Simulation summary

* carbon diffusion along the Σ5 (310)[001] symmetric tilt grain boundary in fcc rhodium: DFT (r2SCAN) (remark: this method missed its lab check) C interstitial migration barrier along [001] 0.76 eV, C interstitial migration barrier along [1$\bar{3}$0] 0.94 eV
* intergranular diffusion of carbon along the Σ5(310)[001] symmetrical tilt boundary of bcc molybdenum: DFT-PBEsol (remark: the same calculation in r2SCAN missed its lab check) C interstitial migration barrier along [001] 1.68 eV, C interstitial migration barrier along [1$\bar{3}$0] 1.68 eV
* C diffusion along the symmetrical [1$\bar{1}$0] tilt boundary (Σ = 3, (111) boundary plane) in body-centred cubic Nb: DFT-PBEsol (remark: the same calculation in r2SCAN missed its lab check; a lower structure of the clean boundary exists) C interstitial migration barrier along [1$\bar{1}$0] 1.28 eV, C interstitial migration barrier along [11$\bar{2}$] 1.33 eV
* C diffusion along the coincidence interface of Rh(111) with Al-terminated α-Al2O3(0001), matched at 3:1 surface cells, rotated by 30°, Al2O3 strained by -2.2% and -2.2%: RPBE (remark: the same calculation in r2SCAN missed its lab check; an idealized interface; the cell's two interfaces act on each other across the thin layer) C interstitial migration barrier along [$\bar{1}$01] 1.22 eV, C interstitial migration barrier along [1$\bar{2}$1] 1.22 eV
* C diffusion along the coincidence interface of Rh(111) with Si-terminated 3C-SiC(111), matched at 4:3 surface cells, rotated by 30°, SiC strained by 0.7% and 0.7%: RPBE (remark: the same calculation in r2SCAN missed its lab check; an idealized interface) C interstitial migration barrier along [$\bar{1}$01] 1.31 eV, C interstitial migration barrier along [1$\bar{2}$1] 1.31 eV
* interfacial diffusion of C along the N-terminated Rh(111)–TiN(111) coincidence boundary, 16:13 heterointerface supercell, azimuthal angle 13.9°, misfit strain of -0.4% and -0.4% accommodated in TiN: DFT (r2SCAN) (remark: this method missed its lab check; an idealized interface) C interstitial migration barrier along [$\bar{1}$01] 1.18 eV, C interstitial migration barrier along [1$\bar{2}$1] 1.18 eV